SrGa2S2Se2 (space group Cccm), neutral Ga vacancy, 42-atom cell by r²SCAN → computed maximum bandgap in the neighbourhood of the Fermi energy 1.189 eV, computed HOMO-LUMO gap 0.103 eV
orthorhombic PtMo₂Nb (110) surface (space group Ama2), 8.2 Å thick film by PBEsol → E_vac − E_F 4.41 eV
tetragonal Ga₂InAg (space group P4/mmm), Au substitutional on Ag, 1/8 substitution by MS1 (remark: doubtful: it includes the strain energy of another functional's geometry) → substitutional energy -0.38 eV
YAgAl (space group P-62m) by r²SCAN → average volume per atom 21.2 Å³/atom
Ag2GeS3 (space group Cmc21) by PET-OMAD-S (machine-learned potential) → ΔE_f -0.24 eV/atom; vs measured: formation enthalpy = -198 kJ/mol (298 K, EMF)
orthorhombic GaZn₃Pd₂Ir₄Fe₂Ti₄ (space group Fmm2) by MACE-MPA-0 (machine-learned potential) → average volume per atom 14.1 Å³/atom
InAl3P2SbAs (space group Cm) by PBEsol → electron effective mass m* 0.14 m_e
orthorhombic AgYSrSTe₂ (010) surface (space group Cmcm), 21.4 Å thick film by HSE06 → surface energy σ 0.52 J m⁻²